Within r2SCAN meta-GGA, an In atom (bonded to 7 O; to 6 O without the defect; 3.65 Å from the defect) at an O vacancy (charge 0; the missing O was bonded to 2 Ga and 1 Zn; nearest metals Ga at 1.4 Å, Zn at 1.4 Å, Ga at 2.1 Å, Zn at 3.5 Å and Zn at 3.6 Å) in amorphous InGaZnO4 quenched at 3 K/ps (remark: not checked against measurements; a learned potential made the glass; with the core hole its sign may differ) is found to have an In 1s binding energy shift in the initial-state approximation, relative to the In mean in the pristine film of 0.08 eV and a defect-induced initial-state shift in the In 1s binding energy of the same atom of -0.12 eV.

An O atom (neighbours Ga at 1.92 Å (which has 4 O), Zn at 1.96 Å (3 O), Zn at 2.00 Å (4 O), Zn at 2.13 Å (4 O); 2.62 Å from the defect) at an O vacancy holding one H (charge +1; as H on metal; the missing O was bonded to 2 In and 2 Zn; nearest metals In at 2.0 Å, Zn at 2.2 Å, In at 2.3 Å, Zn at 2.6 Å and In at 3.4 Å) in amorphous 4:2:3 indium-gallium-zinc oxide was studied in r2SCAN meta-GGA (remark: such values missed their lab check; a learned potential made the glass), where its ¹⁷O QCC (C_Q) equals 1.76 MHz and its ηQ equals 0.61.

Within optB88-vdW//r2SCAN+rVV10, the reaction [C2HN3]H* + RuO4 → [C2HN3]ORuO2(OH)* at a full inhibitor layer of 1,2,4-triazole (bound by triazole + OH* → C2H2N3* + H2O; 3.4 per nm²) on non-crystalline SiO2 with 4.1 surface OH groups per square nanometer (1.45 nm² cell) (remark: not checked against measurements; one patch of a glass that a learned potential made; the slab has a lower form) is found to have an ETS relative to the separated reactants of 0.59 eV, an Ea from the adsorbed state of 1.13 eV and a reaction energy to the adsorbed products, relative to the separated reactants of -1.36 eV.

the surface reaction CH3C(CH2)CH2(ads) → tmm(ads) + H(ads) on Ru(10-15) (tmm: trimethylenemethane) was studied in harmonic transition-state theory on RPBE//rev-vdW-DF2, where its log10(k1/s⁻¹), forward step, T = 200 °C equals 7.2, its log10(k1/s⁻¹), forward step, T = 300 °C equals 8.1, its log10(k1/s⁻¹), forward step, T = 400 °C equals 8.8 and its log10(k_rev/s⁻¹) at 300 °C, per site at unit coverages equals 7.3.

The Al interstitial in 2H-WSe2 (in the growth that favours it most, with chemical potentials relative to the elements of -1.1 eV for Al) was studied in r2SCAN+rVV10 with HSE06 band edges (remark: a lower state may be missing; not checked against measurements), where its E_f(q = +2, EF = E_VBM) equals 2.36 eV, its E_f(q = +1, EF = E_VBM) equals 2.73 eV and its formation energy for EF in the middle of the band gap equals 3.48 eV.

Within RPBE//rev-vdW-DF2, Ir(c-CCH2CH2CHCHCH2CH2CH)* → Ir* + c-CCH2CH2CHCHCH2CH2CH* on Ir(211) (remark: a much lower path may exist) is found to have a reaction barrier measured from the adsorbed reactant of 1.71 eV.

The reaction [C5HF6O2]* + HfCp(NMe2)3 → NMe2* + [C5HF6O2]Hf(C5H5)(NMe2)2* (HfCp(NMe2)3 = (cyclopentadienyl)tris(dimethylamido)hafnium) at a full inhibitor layer of hexafluoroacetylacetone (enol) (bound by Hhfac + OH* → C5HO2F6* + H2O; 2.5 per nm²), less one molecule per cell, on non-crystalline HfO2 with 6.7 surface OH groups per square nanometer (1.19 nm² cell, gas at 10 Pa) was studied in transition-state theory on rev-vdW-DF2//r2SCAN+rVV10 (remark: not checked against measurements; from a constrained structure, not a true saddle; one patch of a glass that a learned potential made; the product can fall back, so it assumes a further step that takes 1 s; the reference layer relaxed to a lower form; with estimated vibrations), where its log10 of the site-normalized net reaction rate in s⁻¹ at 150 °C, with competing channels neglected equals -23.9, its log10 of the site-normalized net reaction rate in s⁻¹ at 250 °C, with competing channels neglected equals -21.1 and its log10 of the site-normalized net reaction rate in s⁻¹ at 350 °C, with competing channels neglected equals -20.8.

Within DFT-LDA, monoclinic (P21/c) ZrO2 (clamped to the polar phase's (011) plane at 0% biaxial strain, in its own lowest orientation) (remark: not checked against measurements) is found to have a tr(ε^S)/3 (static, relative) of 23.6, a static permittivity normal to the film (at fixed strain, with its long axis at about 45° to the film's normal, its twofold axis in the film's plane and the normal within its acute angle) of 20.7, an average ion-clamped dielectric constant ε∞ of 5.30, a lowest principal clamped static permittivity ε^S of 17.4, an intermediate principal low-frequency dielectric constant at constant strain, ionic plus electronic of 25.0 and a largest principal static dielectric constant at fixed strain of 28.3.

Within r2SCAN+rVV10, a loss peak (mostly the Si-H stretch of SiH2 bonded to two Ge; the higher in wavenumber of 2 such) in the infrared difference spectrum (after less before, reacting groups only, field normal to the surface, 20 cm-1 line width) of the step H* + H* → H2(g) (with both atoms from the first of two neighbouring top atoms that aren't dimerised (SiH-H and SiH-H); each site atom also has an outer H) on H-covered Ge(001)-2×1, with its top layer of Si (2.6 nm² cell) (remark: not checked against measurements; this method's intensities are noisy on Si and Ge, and weak ones by twofold or more; the product may have lower forms) is found to have a decrease in IR intensity per cell (single-line equivalent, matched by peak height) of 24 km/mol.

Within RPBE//rev-vdW-DF2, CHCNH2(ads) → CCNH2(ads) + H(ads) on NiSi(111) with mixed Ni/Si termination (remark: not checked against measurements) is found to have a reaction energy for separately adsorbed reactants and products of 0.52 eV.

Within transition-state theory on rev-vdW-DF2//r2SCAN+rVV10, the reaction Si(nPr)(OMe)3 → Si(nPr)(OMe)2* + OMe* (Si(nPr)(OMe)3 = trimethoxy(propyl)silane) on Mo(110) (clean surface) (1.12 nm² cell, gas at 10 Pa) (remark: this method missed its lab check on sticking probabilities; a lower path may exist) is found to have a log10(k_−1/s⁻¹) for the reverse step at 250 °C of 4.8 and a log10 of the reactive sticking probability at 250 °C of 0.0.

Within r2SCAN meta-GGA, the complex formed by the H interstitial and substitutional N on the O site in monoclinic Ga2O3 (in its lowest form at each charge) (remark: not checked against measurements) is found to have a lowest eigenvalue of the elastic dipole tensor in charge state 0 (positive for lattice expansion) of 2.1 eV, a second-largest principal component of the elastic dipole tensor for charge state 0 (positive if the defect expands the lattice) of 4.1 eV and a highest principal component of the elastic dipole tensor, P_max (charge state 0, positive for expansion of the host) of 5.2 eV.

An O vacancy (charge +1; the missing O was bonded to 1 In and 2 Ga; nearest metals Ga at 1.7 Å, In at 1.8 Å, Ga at 2.8 Å, Zn at 3.3 Å and Ga at 3.4 Å) in amorphous 1:2:1 indium-gallium-zinc oxide was studied in r2SCAN meta-GGA (remark: not checked against measurements; a learned potential made the glass; this form is never the stable one in HSE06), where its rms width of the whole ESR spectrum from In, Ga and H hyperfine coupling equals 235.7 mT, its standard deviation of the complete electron paramagnetic resonance line shape from hyperfine coupling to all indium, gallium and hydrogen nuclei but the single largest contributor equals 46.9 mT and its spin delocalization (participation ratio, fraction of the ~170-atom cell) equals 0.050.

Within HSE06 hybrid DFT, an N atom (bonded to 4 Ga at 1.94 to 2.06 Å; 0.6 Å into the Al0.25Ga0.75N from the interface at the N face (000-1) of Al0.25Ga0.75N) in a stack of Al0.25Ga0.75N/SiO2 heterostructure formed on the polar surfaces of Al0.25Ga0.75N (remark: one small model of the interface) is found to have a q_N (IAO, ground state) of -0.86 e.

Within r2SCAN+rVV10, MoO2Cl2 adsorbed on a full inhibitor layer of trimethoxy(phenyl)silane (bound by SiPh(OMe)3 → SiC8H11O2* + CH3O*; 1.1 per nm²) on pristine (100) surface of TiN (1.78 nm² cell) (remark: its electronic state is in doubt) is found to have a nearest-neighbor distance from the molecule's O to surface Ti of 1.90 angstrom, a nearest-neighbor distance from the molecule's Mo to surface N of 2.05 angstrom, a height of the precursor Mo atom above the topmost heavy atom of the undisturbed layer of -2.1 angstrom and a net Bader charge of the adsorbed molecule of -1.75 e.

Within B3LYP-D4/C-PCM, the second intermediate in the aqueous cleavage of the Ga-As bond of Ga(OH)2(H2O)-AsH2 (a cluster model of GaAs) by HF2⁻ (3 further explicit waters, etchant at 1 mol/L, a path on which the metal first binds the new group; at this point: with the bond whole and a new group other than water on the metal) is found to have an interatomic distance r(Ga-As) for the bond to the departing group of 2.490 angstrom, a Ga-F bond length (entering group) of 1.834 angstrom and an angle subtended at the central atom by the added group and the leaving group of 105 °.

Within r2SCAN meta-GGA, one impact of a neutral 50 eV Ar atom on Si(100)-2×1 fully covered by Br-Si-Si-Br dimers (incident along the normal, on a line that passes 0.53 Å from Si 2.5 Å below the top and 1.39 Å from Si 3.8 Å below the top, slab at 0 K, at the moment of the greatest force on the projectile) (remark: not checked against measurements; one trajectory, not a mean) is found to have a relative potential energy (reference: substrate at rest, projectile far from the surface) of 24.43 eV.

Within transition-state theory on ωB97M(2)//PBE0-D3(BJ), the gas-phase reaction BiH2(hmds) → BiH + SiMe3(NHSiMe3) (hmds: bis(trimethylsilyl)amido) (remark: not checked against measurements; the products need a change of spin) is found to have a log10 of the high-pressure-limit rate constant in s⁻¹ at 200 °C of -2.4, a log10 of the high-pressure-limit rate constant in s⁻¹ at 300 °C of 0.4 and a log10 of the high-pressure-limit rate constant in s⁻¹ at 400 °C of 2.3.

Within r2SCAN on r2SCAN+rVV10 geometries, a surface Ni atom (bonded to 6 Al and 4 Ni, and to C of the adsorbate; level with the adsorbate-free surface's top heavy atom) beside intact adsorbed MgCp2 on bare, unpassivated (110) NiAl (coverage 1.08 per nm²) (remark: partly dissociated, with a bond stretched by over 18%) is found to have a net Bader charge of the nickel atom in the ground state of -1.27 e and a net Bader charge of the core-ionized nickel atom, core-hole charge included of -0.52 e.

The reaction Ru(EtCp)2 → C14H17Ru* + H* (by C-H scission; Ru(EtCp)2 = bis(ethylcyclopentadienyl)ruthenium) at a full inhibitor layer of benzotriazole (bound by benzotriazole → C6H4N3* + ½ H2; 4.7 per nm²), less one molecule per cell, on Cu(111) (clean surface) (1.48 nm² cell, gas at 10 Pa) was studied in transition-state theory on rev-vdW-DF2//r2SCAN+rVV10 (remark: not checked against measurements; assumes that the H is carried off; the inhibitors move aside, over an unknown barrier; with estimated vibrations), where its log10 of the site-normalized net reaction rate in s⁻¹ at 150 °C, with competing channels neglected equals -25.3, its log10 of the site-normalized net reaction rate in s⁻¹ at 250 °C, with competing channels neglected equals -20.6 and its log10 of the site-normalized net reaction rate in s⁻¹ at 350 °C, with competing channels neglected equals -17.3.

An In atom (bonded to 6 O; 3.49 Å from the defect) at interstitial H (charge +1; as a hydroxyl; nearest metals Ga at 2.4 Å, Zn at 2.4 Å, Ga at 2.6 Å, In at 2.9 Å and Ga at 3.1 Å) in amorphous In-Ga-Zn oxide (In:Ga:Zn = 1:3:6) was studied in LAK on r2SCAN geometries (remark: such values missed their lab check, which had only other elements; a learned potential made the glass), where its ¹¹⁵In C_Q equals 242 MHz.

dissociation of adsorbed C2H4 into 2 adsorbed CH2 on the Si-terminated Mo3Si(110) surface was studied in harmonic transition-state theory on r2SCAN+rVV10//rev-vdW-DF2 (remark: the same calculation in rev-vdW-DF2 missed its lab check on barriers), where its log10(k1/s⁻¹), forward step, T = 200 °C equals 3.2, its log10(k1/s⁻¹), forward step, T = 300 °C equals 4.9, its log10(k1/s⁻¹), forward step, T = 400 °C equals 6.1, its log10(k_rev/s⁻¹) at 300 °C, per site at unit coverages equals 6.3 and its base-10 logarithm of the reactive sticking coefficient at 300 °C equals -4.5.

the aqueous SiF3-OGe(OH)3 + H3PO4 reaction (Si–O cleavage, SiGe oxide cluster model) (3 further explicit waters, etchant at 1 mol/L, associative path) was studied in LC-ωPBE-D3(BJ)/SMD//B3LYP-D4 (remark: this method missed its lab check), where its ΔG(INT4) vs. separated reactants (adduct, 25 °C) equals 24.3 kJ mol⁻¹, its G_rel of the 5th TS (Si-O bond scission, T = 25 °C, referenced to separated reactants) equals 34.0 kJ mol⁻¹ and its Gibbs free energy change from the separated reactants to the product complex at 25 °C equals 22.4 kJ mol⁻¹.

Within PBEsol ΔSCF on r2SCAN geometries, substitutional W on the Ti site in rutile TiO2 (P42/mnm) (charge +2, atom: Ti with 6 O at 1.87 to 2.06 Å, 3.0 Å from the defect) (remark: such values missed their lab check, which had only other elements) is found to have a Ti 2p core-electron binding energy shift (ΔCEBE) relative to the pristine lattice of 0.06 eV.

Within rev-vdW-DF2, VSi2(10-12) surface (P6222) (outer planes as cut: VSi/Si/Si2/Si at depths of 0.0/0.4/0.8/1.3 Å) (remark: not checked against measurements) is found to have a surface energy σ (at mid-range chemical potentials) of 2.66 J/m2, a surface energy σ (Si-poor limit) of 2.71 J/m2 and a surface energy σ (Si-rich limit) of 2.61 J/m2.

The removal of one surface atom as GeBr4(g) on initially bare Si0.5Ge0.5(100), with buckled dimers (p(2×2)), after adsorbing 13.1 Br per nm² (1.23 nm² cell) was studied in r2SCAN+rVV10 (remark: not checked against measurements; a rebuilt layer, which a real surface needn't reach; an upper bound; one random arrangement of the alloy), where its removal energy of the most easily removed site found, with surface species providing any ligands equals 1.88 eV.

Zr9Pt11 (I4/m) (r2SCAN structure) was studied in LAK, where its Fermi velocity averaged over the Fermi surface equals 2.99 ×10⁵ m/s.

Within HSE06 (partly with r2SCAN force constants) + T-matrix and Boltzmann transport, the H interstitial in wurtzite ZnO (P63mc) (charge +1, no free-carrier scattering, 1e20 defects/cm³, averaged over directions) (remark: the same calculation in r2SCAN missed its lab check on dopants that give free carriers; the defect's scattering is probably a little low; rough, as an atom is too loosely held to be harmonic) is found to have a 200 K lattice thermal conductivity of 45.8 W/mK, a 400 K lattice thermal conductivity of 23.9 W/mK and a 600 K lattice thermal conductivity of 16.1 W/mK.

gaseous MePO3H2 (name: methylphosphonic acid) was studied in binary-encounter-Bethe (BEB) theory on Hartree-Fock orbitals with an ωB97M-V threshold (remark: not checked against measurements), where its maximum total EI cross section equals 9.78 Å² and its peak position of the electron-impact ionization cross section equals 92 eV.

Within HSE06 hybrid DFT, an Al atom (bonded to 3 O at 1.70 to 1.86 Å and 1 As at 2.45 Å; 1.3 Å into the amorphous Al2O3 from the interface) in a stack of Al2O3-on-In0.5Ga0.5As heterostructure with (110) substrate orientation (remark: one small model of the interface; the alloy is an ordered stand-in) is found to have a q_Al (IAO, ground state) of 1.17 e.

the gas-phase reaction [Cd(OH)2]2 → 2 Cd(OH)2 was studied in CCSD(T)//PBE0-D3(BJ) (remark: not checked against measurements; a structure keeps a stray imaginary mode), where its dissociation enthalpy ΔH at 298 K equals 142.8 kJ mol⁻¹.

Within ωB97M-V//ωB97X-D3(BJ), gaseous TaF (name: tantalum monofluoride) is found to have a proportion of Ta 5d character in the extra electron's orbital in the optimised anion structure of 79 %, a proportion of F 2p character in the extra electron's orbital in the optimised anion structure of 4 %, a proportion of the added electron's orbital lying outside the occupied shells of the free atoms at the optimized anion geometry of 17 % and an RMS radius of the excess-electron orbital in the relaxed anion of 1.7 angstrom.